Calculated properties

Calculations on VCr₃Ni₃ (P2₁/m) with r2SCAN yield a calculated density of 7.69 g cm⁻³, a decomposition energy (negative if stable) of 91 meV/atom, an E_coh of 4.19 eV atom⁻¹ and a D(E_F) of 0.48 per eV per atom.
With r2SCAN, we obtain for BaSrYBiO₆ (P4₂/n) a calculated density of 6.68 g cm⁻³, a decomposition energy (negative if stable) of 11 meV/atom and an E_coh of 5.39 eV atom⁻¹.
Calculations on Sr2Mg3S5 (Pnnm) with r2SCAN yield a calculated density of 2.79 g cm⁻³, a decomposition energy (negative if stable) of 167 meV/atom and an E_coh of 4.17 eV atom⁻¹.
Calculations on NiFe5In6O18 (P-62m) with r2SCAN+U+rVV10 yield a calculated density of 6.26 g cm⁻³ and a decomposition energy (negative if stable) of 37 meV/atom.